Crystal	Space group	Case	Method	Result
NbO10Ta2V	Pm	pressure: 4.5 GPa	DFT (r2SCAN)	unit-cell parameter a 3.882 Å; cell parameter along the b axis 3.752 Å; c 12.62 Å; mass density 6.011 g/cm3; mean nearest-neighbour distance 1.830 Å; shortest O–neighbor distance in the first coordination shell 1.602 Å
Cl2MoP2W	P-6m2	pressure: 3 GPa	PBE+D3(BJ)	unit-cell parameter a 2.984 Å; c 12.52 Å; mass density 7.095 g/cm3; mean nearest-neighbour distance 2.484 Å; shortest P–neighbor distance in the first coordination shell 2.454 Å; distance from P to its farthest first-shell neighbor 2.454 Å